Computed values

At the r²SCAN+rVV10 with HSE06 band edges level, MgS(100) (Fm3̄m) covered by Rb₂S₃(100) (Cmc2₁) shows a valence band offset (Rb₂S₃ relative to MgS) of 0.487 eV and a conduction band offset (Rb₂S₃ relative to MgS) of -0.953 eV.
At the r²SCAN+rVV10 level, P63/mmc Mg(10-11) on P4/mmm FeNi(001), fit 4 shows a work of separation of 2.84 J m⁻², a shortest interatomic distance across the interface of 2.47 angstrom and a work function difference (Mg minus FeNi) of -0.650 eV.
At the r²SCAN+rVV10 level, Ho(0001) (P6₃/mmc) with a Mg(0001) (P6₃/mmc) overlayer shows a work of separation of 1.88 J m⁻², a shortest interatomic distance across the interface of 3.16 angstrom and a work function difference (Mg minus Ho) of 0.518 eV.
At the r²SCAN+rVV10 with HSE06 band edges level, a LaOBr/In2Se3-down van der Waals heterostructure shows a conduction band offset (LaOBr relative to In₂Se₃-down) of 1.62 eV.